Compound; Space group; Functional; Result; measured
Co2CuTe; P-3m1; DFT-r2SCAN; "ρ 7.34 g/cm^3; formation energy with respect to competing phases 81 meV atom⁻¹; atomisation energy per atom 3.90 eV per atom; total density of states (TDOS) at EF 0.70 per eV per atom"; -
CdInAlGeP₄; #82; DFT-HSE06; mean atomic volume 23 Å³ per atom; -
PbBAsO5; P31; DD-RSH-CAM with spin-orbit coupling; calculated lowest direct band-to-band transition energy minus band gap in DD-RSH-CAM 0.17 eV; -
Ir₃Si₂; #164; DFT-r2SCAN; "ρ 14.90 g/cm^3; atomisation energy per atom 6.82 eV per atom; total density of states (TDOS) at EF 0.196 per eV per atom"; Ir3Si2 (hexagonal, P63/mmc): density 15.22 g/cm³